DFT results

| Crystal | Symmetry | System | Functional | Energy of formation [eV] |
|---|---|---|---|---|
| Ni7Al3 | C2/m | neutral Al vacancy (next to 2 Al and 10 Ni), 30-atom cell, Ni-rich | r2SCAN+rVV10 | 1.84 |